Calculated properties

(CH3)3CNH2 adsorbed on the Mo(110) surface with 2.3 preadsorbed Cp ligands per nm², 1.75 nm² of surface per periodic cell; optB88-vdW//rev-vdW-DF2 (remark: the same calculation in rev-vdW-DF2 missed its lab check on clean surfaces); adsorbate binding energy (negative = attractive) -1.16 eV
Al(CH3)F2(ads) on Rh(100); rev-vdW-DF2 (remark: this method missed its lab check; some starts fell apart, so it may be short-lived); adsorbate binding energy (negative = attractive) -1.23 eV; formation energy referenced to solid Al and gas-phase CH4, HF and H2 -3.29 eV
Ni(CH2CHCH2)2 adsorbed on the mixed nickel/silicon-terminated (111) face of NiSi already covered with 5.2 iodine atoms per square nanometer, 1.16 nm² of surface per periodic cell; optB88-vdW//rev-vdW-DF2 (remark: the same calculation in rev-vdW-DF2 missed its lab check on clean surfaces; the layer rearranges into a higher form than its reference, and a lower one may exist); adsorbate binding energy (negative = attractive) -0.85 eV; shift in adsorption energy vs. the clean surface (positive if weaker) 2.40 eV
GaN(0001) with NH2 on three of every four top Ga atoms and NH3 on the fourth, with adsorbed XeF2, adsorbed as the whole molecule, 0.95 per square nanometre; rev-vdW-DF2//r2SCAN+rVV10 (remark: not checked against measurements; the slab has an unscreened polarization field; at best metastable, as a reacted form is lower in r2SCAN+rVV10); electronic adsorption energy ΔE_ads, exothermic negative -0.26 eV
Zr(NMe2)4 adsorbed on α-cristobalite SiO2(101) with 4.9 F per nm², adsorbed as the whole molecule, 0.61 per square nanometre; r2SCAN+rVV10 (remark: not checked against measurements; at best metastable, as a reacted form is lower in r2SCAN+rVV10); electronic adsorption energy ΔE_ads, exothermic negative -0.94 eV
Al(CH3)3 adsorbate on the Al/Ru-terminated RuAl(110) facet; r2SCAN+rVV10//rev-vdW-DF2 (remark: the same calculation in rev-vdW-DF2 missed its lab check; the slab's lower magnetic state isn't used); adsorbate binding energy (negative = attractive) -2.16 eV; E_f [reference phases: Al(s), CH4(g), H2(g)] 0.01 eV
Al(CH3CH(CH2)CH3)3 adsorbed on Al-terminated θ-CuAl2(001) precovered with 2.7 (Cp) per nm², 1.83 nm² of surface per periodic cell; rev-vdW-DF2 (remark: this method missed its lab check on clean surfaces); adsorbate binding energy (negative = attractive) -1.21 eV
Ru(EtCp)2 adsorbed on Ru(10-15) precovered with 11.8 H per nm², 1.69 nm² of surface per periodic cell; r2SCAN+rVV10//rev-vdW-DF2 (remark: the same calculation in rev-vdW-DF2 missed its lab check on clean surfaces; an adsorbate's ring lies on the surface, and has nearly left its metal; an adsorbed state may be short-lived); adsorbate binding energy (negative = attractive) -2.25 eV; shift in adsorption energy vs. the clean surface (positive if weaker) 1.39 eV
F* on Ir(111) with 3.9 pre-adsorbed N* per nm², 1.03 nm² of surface per periodic cell; rev-vdW-DF2 (remark: this method missed its lab check on clean surfaces); adsorbate binding energy (negative = attractive) -3.64 eV; shift in adsorption energy vs. the clean surface (positive if weaker) 0.00 eV
SiH3CH3 adsorbed on Ru/Si-terminated CsCl-type RuSi(110) precovered with 3.1 PF3 per nm², 0.97 nm² of surface per periodic cell; r2SCAN+rVV10//rev-vdW-DF2 (remark: the same calculation in rev-vdW-DF2 missed its lab check on clean surfaces; it may split as it lands); adsorbate binding energy (negative = attractive) -1.45 eV; shift in adsorption energy vs. the clean surface (positive if weaker) 0.41 eV
O2(ads) on NiAl(100) with Al termination; optB88-vdW//rev-vdW-DF2 (remark: the same calculation in rev-vdW-DF2 missed its lab check; some starts fell apart, so it may be short-lived); adsorbate binding energy (negative = attractive) -4.08 eV; ΔEf [H2O(g)/H2(g) reference] 0.69 eV
SiF3I* on Si-terminated ZrSi2(021) (c < a < b); r2SCAN+rVV10//rev-vdW-DF2 (remark: the same calculation in rev-vdW-DF2 missed its lab check); adsorbate binding energy (negative = attractive) -0.38 eV; ΔEf [HF(g)/SiH4(g)/HI(g)/H2(g) reference] -5.11 eV